When HfRuSc4 (space group P4/mmm, no. 123) is calculated with DFT-r2SCAN, the average atomic basin volume of scandium from Bader analysis is 15.5 Å^3, the average atomic basin volume of hafnium from Bader analysis is 38.4 Å^3 and the average atomic basin volume of ruthenium from Bader analysis is 31.3 Å^3.
We ran DFT-r2SCAN on B4HfV (space group Immm, no. 71) and found that its E_f is -0.84 eV/atom.
When Co2CrGa (space group P4/mmm) is calculated with DFT-r2SCAN, the TC is 225 K, the molecular-field ordering temperature is 386 K, the Weiss temperature is 337 K and the width of the magnon spectrum is 472 meV. In experiments on Co2CrGa (Heusler, Fm-3m), the Curie temperature is 488 K.
When Al6GdY (space group P-6m2, no. 187) is calculated with DFT-r2SCAN, the Vzz(Gd) is 3.63 ×10²¹ V/m², the ηQ(Gd) is 0.03, the magnitude of e²qQ/h at the Gd site is 111 MHz, the position of the highest-frequency peak in the gadolinium NQR spectrum is 55.7 MHz, the Vzz(Y) is 1.74 ×10²¹ V/m² and the ηQ(Y) is 0.04.
We ran DFT-r2SCAN on Na6TlF12 (space group R-3) and found that its cell volume per atom is 14.2 Å^3/atom.
When defect pyrochlore F6Fe2Rb is calculated with r2SCAN+U, the average atomic basin volume of rubidium from Bader analysis is 27.4 Å^3, the average atomic basin volume of iron from Bader analysis is 8.5 Å^3 and the average atomic basin volume of fluorine from Bader analysis is 14.6 Å^3.
We ran DFT-r2SCAN on InP3O9 (space group Cc) and found that its Vzz(In) is 2.68 ×10²¹ V/m², its ηQ(In) is 0.13, its magnitude of e²qQ/h at the In site is 50.1 MHz and its position of the highest-frequency peak in the indium NQR spectrum is 8.34 MHz.
When In2Se3U (space group C2/m, no. 12) is calculated with r2SCAN+rVV10, the total DOS at the Fermi energy calculated with SOC is 0.19 per eV per atom.
We ran DFT-r2SCAN on AlAsBa2Pd6 (space group R-3m, no. 166) and found that its nearest-neighbour Pd–As distance is 2.46 Å, its nearest-neighbour Pd–Al distance is 2.50 Å and its nearest-neighbour Ba–Pd distance is 3.29 Å.
When Fr4TcO5 (space group I4) is calculated with r2SCAN shifted to the HSE06 gap, the theoretical energy difference ΔE (absorption onset minus band gap) is 0.04 eV, the direct optical absorption onset E_onset at 10 μm⁻¹ is 2.20 eV, the absorption coefficient at 589 nm from direct transitions is 2.0 per μm and the ideal solar cell efficiency for a 0.5 μm thick absorber with direct absorption only is 11.3 %.
When AsFeU (space group C2/m, no. 12) is calculated with DFT-r2SCAN, the intraband plasma frequency is 0.45 eV, the Fermi-surface rms average of vF is 1.60 ×10⁵ m/s, the ρ·λ is 431 ×10⁻¹⁶ Ω m², the smallest principal plasma frequency is 0.35 eV, the maximum plasma frequency is 0.56 eV and the resistivity × MFP along the best axis is 313 ×10⁻¹⁶ Ω m².
We ran r2SCAN+rVV10 on As2BaIn2 (space group P2/m, no. 10) and found that its pressure coefficient of the band gap dE_g/dP is 70.6 meV/GPa, its theoretical volume deformation potential of the band gap aV is -3.26 eV, its theoretical V(∂Eg^dir/∂V) is -3.26 eV and its inverse volume compressibility is 46.2 GPa.
When Al3Mn2Si2 (space group Cm, no. 8) is calculated with DFT-r2SCAN, the max. atomic-sphere spin moment ms is 0.92 Bohr magnetons.
When Cu5La2Ni5 (space group Pmmm, no. 47) is calculated with DFT-r2SCAN, the reflectance at 450 nm is 55 %, the reflectance at 550 nm is 58 %, the reflectance at 633 nm is 62 % and the reflectance at 650 nm is 63 %.
We ran DFT-r2SCAN on AuCuZn3 (space group Cmcm, no. 63) and found that its reflectance at 450 nm is 68 %, its reflectance at 550 nm is 74 %, its reflectance at 633 nm is 76 % and its reflectance at 650 nm is 76 %.
We ran r2SCAN+rVV10 on AsClS (space group P21/c, no. 14) and found that its E(VB) − E(VB−1) is 0.34 eV.
We ran r2SCAN+rVV10 on GePb2S5Sn (space group Cmc21, no. 36) and found that its total DOS at the Fermi energy calculated with SOC is 0.04 per eV per atom.
We ran r2SCAN+U+rVV10 on Br4CrTl (space group C2/c, no. 15) and found that its cell volume per atom is 30.8 Å^3/atom.
When BiZr8 (space group I4/mmm, no. 139) is calculated with DFT-r2SCAN, the resistivity–mean free path product along the worst axis is 19.3 ×10⁻¹⁶ Ω m².
When MnSc2Si2 (space group C2/m, no. 12) is calculated with DFT-r2SCAN, the Fermi-level density of states is 0.31 per eV per atom.
When Al2RhY (space group Cmcm, no. 63) is calculated with DFT-r2SCAN, the unscreened plasma energy of the conduction electrons is 4.23 eV, the smallest eigenvalue of the unscreened plasma frequency tensor is 3.68 eV, the lowest volume plasmon energy Ep is 15.00 eV, the plasmonic figure of merit −ε′/ε″ at 633 nm is 0.23, the absorptance averaged over the solar spectrum in the opaque limit is 42 % and the fraction of daylight transmitted by a 10-nm-thick film is 32 %.
We ran DFT-r2SCAN on La2RuRh4B4 (space group Fmmm) and found that its occupation n_4d per Rh atom is 8.1, its occupied Rh 4d band centre relative to EF is -3.44 eV, its occupation n_2p per B atom is 2.3 and its occupied B 2p band centre relative to EF is -3.87 eV.
When Rh6SnZn5 (space group Cmmm, no. 65) is calculated with DFT-r2SCAN, the rhodium 4d density of states at the Fermi energy per eV per rhodium atom is 0.51, the zinc 3d density of states at the Fermi energy per eV per zinc atom is 0.015, the tin 5s density of states at the Fermi energy per eV per tin atom is 0.036 and the tin 5p density of states at the Fermi energy per eV per tin atom is 0.16.
When PtY2Zn (space group Amm2, no. 38) is calculated with DFT-r2SCAN, the rigidity modulus is 23.1 GPa, the Young's modulus E is 63.5 GPa, the Poisson's ratio ν is 0.37, the mass density is 8.02 g/cm³, the inverse volume compressibility is 83.8 GPa and the universal anisotropy index (5G_V/GR + KV/KR − 6) is 1.2.
We ran DFT-r2SCAN on B3Li6O9Yb (space group P21/c, no. 14) and found that its occupation n_2p per O atom is 5.1 and its centre of gravity of the occupied O 2p states with respect to the top of the valence band is -2.74 eV.
When B4BaRu4 (space group P42/n, no. 86) is calculated with DFT-r2SCAN, the ε1 at 633 nm is 6.3 and the ε2 at 633 nm is 22.
We ran r2SCAN+rVV10 shifted to the HSE06 gap on Au3FrSe2 (space group P-3m1, no. 164) and found that its ordinary-ray index of refraction at a wavelength of 589 nm is 2.80 and its refractive index along the c axis at 589 nm is 2.62.
When Cs2LaS4Tb (space group P2/m, no. 10) is calculated with r2SCAN+rVV10, the electron effective mass m* is 0.54 mₑ.
We ran DFT-HSE06 on Cl6NaPu (space group Fm-3m, no. 225) and found that its theoretical Eg is 2.02 eV.
When AsCdF6K (space group P312, no. 149) is calculated with DFT-r2SCAN, the electron mass m* in the basal (ab) plane is 12 mₑ and the c-axis electron effective mass is 1.8 mₑ.
We ran DFT-r2SCAN on ZrRh4Al5 (space group P4/mmm) and found that its Vzz(Zr) is 3.91 ×10²¹ V/m², its ηQ(Zr) is 0.00, its magnitude of e²qQ/h at the Zr site is 16.6 MHz and its position of the highest-frequency peak in the zirconium NQR spectrum is 4.99 MHz.
When CrNa2PuSe4 (space group P2/m, no. 10) is calculated with DFT-HSE06, the theoretical Eg is 0.33 eV.